Simulation summary

Compound; Symmetry; System; Method; Remark; Result
hexagonal lanthanum sesquioxide; -; O–Y defect pair (Oᵢ–Y(La)), charge -2, at a 4-fold site of O, C1 symmetry, local vibrational mode: the only one, mostly of atoms other than the defect's O; DFT (r2SCAN); "its lab check passed, but had no case like this; the structure may be metastable in r2SCAN"; "harmonic frequency 585 cm^-1; ω_harm (¹⁶O→¹⁸O at defect O) 584 cm^-1; localized-mode frequency in the harmonic approximation with an O at 2.72 Å from the defect's O labeled as ¹⁸O rather than ¹⁶O 571 cm^-1"
otherwise H-covered Si(001)-2×1; -; "band of the antisymmetric deformation of GeH3 bonded to Sn (mixed with the antisymmetric deformation of GeH3 bonded to Si; 2 modes per cell) at the reacting site after the step Ge2H6(g) → GeH3* + GeH3* (at the two atoms of one dimer (bare Si and bare Sn)), 2.4 nm² cell"; DFT-PBEsol; the product may have lower forms; harmonic freq. (intensity-weighted avg.) 843 cm^-1
α-cristobalite SiO₂(101) with a single-silanol density of 4.9 nm⁻²; -; band of the O-H stretch of hydrogen-bonded OH bonded to Si (one mode per cell) at the reacting site before the step O-HfCl3* + N2H4 → O-HfCl2(NHNH2)* + HCl (earlier: HfCl4 binds at O-H and loses Cl as HCl), 1.6 nm² cell; r²SCAN+rVV10; such values missed their lab check in r2SCAN+rVV10; "harmonic vibrational frequency 3634 cm^-1; ω_harm (D in place of H) 2647 cm^-1"
(0001)-oriented β-Si₃N₄ with 6.0 NH₂ and 6.0 NH surface species per nm²; -; "band of the antisymmetric N-H stretch of weakly hydrogen-bonded NH2 bonded to Hf and Si (the higher in wavenumber of 2 such; one mode per cell) at the reacting site before the step N-HfCl(NH2)2* + NH3 → N-Hf(NH2)3* + HCl (earlier: HfCl4 binds at N-H and loses Cl as HCl, then NH3 replaces the grafted group's Cl with NH2, releasing HCl (twice)), 1.5 nm² cell"; rev-vdW-DF2; such values missed their lab check in r2SCAN+rVV10; harmonic vibrational frequency 3487 cm^-1
bare ruthenium (0001) substrate; -; "band of the C-H stretch of CH3 bonded to C (the lower in wavenumber of 2 such; 2 modes per cell) at the reacting site after the step SiH3(NiPr2) → SiH3* + NiPr2*, 1.0 nm² cell"; r²SCAN+rVV10; "such values missed their lab check in r2SCAN+rVV10; the product may have lower forms"; "harmonic freq. (intensity-weighted avg.) 2872 cm^-1; band position with Morse anharmonic correction 2743 cm^-1; ω_harm (D in place of H) 2086 cm^-1"
GaN(10-10), with one NH2 on each top Ga and one H on each top N; -; band of the N-H stretch of weakly hydrogen-bonded NH bonded to three Ga (one mode per cell) at the reacting site before the step N-H* + HfCl4 → N-HfCl3* + HCl, 1.0 nm² cell; DFT-PBEsol; -; harmonic vibrational frequency 3194 cm^-1
bare Ir(111); -; "band of the rock of CH2 bonded to C and Ir (mixed with the rock of CH3 bonded to C; one mode per cell) at the reacting site before the step Et* + H* → C2H6 (earlier: C2H6 dissociates at a bond to H), 1.0 nm² cell"; r²SCAN+rVV10; such values missed their lab check in r2SCAN+rVV10; "harmonic vibrational frequency 668 cm^-1; ω_harm (D in place of H) 497 cm^-1"
OH-covered monoclinic HfO₂(1̄11) (2.3 terminal OH nm⁻², 2.3 bridging OH nm⁻²); -; band of the S-O stretch of O bonded to S (one mode per cell) at the reacting site after the step OH* + MeSO3H → O3SMe* + H2O, 1.3 nm² cell; DFT-PBEsol; "such values missed their lab check in r2SCAN+rVV10; the product may have lower forms"; harmonic vibrational frequency 1220 cm^-1
wurtzite aluminium nitride; P6₃mc; Hf–B defect pair (Hf(Al)–B(Al)), charge +1, C1 symmetry, local vibrational mode: the 2nd highest of 2, mostly of atoms other than the defect's B, in a phonon gap; PBEsol at r²SCAN's lattice; its lab check passed, but had no case like this; harmonic frequency 583 cm^-1
4H-SiC(0001) passivated with one OH group per surface silicon; -; "band of the O-H stretch of hydrogen-bonded OH bonded to Si (the highest in wavenumber of 3 such; one mode per cell) at the reacting site after the step O-H* + Hf(NMe2)4 → O-Hf(NMe2)3* + HNMe2, 1.0 nm² cell"; r²SCAN+rVV10; "an idealized termination; the product may have lower forms"; "harmonic vibrational frequency 3644 cm^-1; ω_harm (D in place of H) 2652 cm^-1"
zinc-blende gallium monoarsenide; -; Li–Si defect pair (Liᵢ–Si(As)), charge 0, C3v symmetry, local vibrational mode: the 2nd highest of 4, shared by the defect's Si and Li, 2-fold degenerate; HSE06 at r²SCAN's lattice; -; harmonic mode frequency ω (64-site supercell, Brillouin zone sampled at one point) 370 cm^-1
pristine α-Al₂O₃(0001); -; "band of the rock of CH3 bonded to N (the 3rd highest in wavenumber of 4 such; one mode per cell) at the reacting site after the step SiMe2(NMe2)2 → SiMe2(NMe2)* + NMe2*, 1.4 nm² cell"; DFT-PBEsol; "such values missed their lab check in r2SCAN+rVV10; other bonds also changed, which the equation doesn't show; the product may have lower forms"; harmonic vibrational frequency 1147 cm^-1